Computed values

Calculations on Pt_Al in In3AlAs4 [P-43m] (atomically ordered alloy) with r2SCAN+rVV10 (remark: this charge state isn't settled) yield a QTAIM charge of the Pt atom with the defect in the +1 charge state of -0.32 e, a QTAIM charge of the Pt atom with the defect in the 0 charge state of -0.32 e and a QTAIM charge of the Pt atom with the defect in the -1 charge state of -0.39 e. With r2SCAN+rVV10, we obtain for Pt on Mo's site in 2H-MoSe2 [P63/mmc] (remark: this charge state isn't settled) a QTAIM charge of the Pt atom with the defect in the 0 charge state of -0.08 e.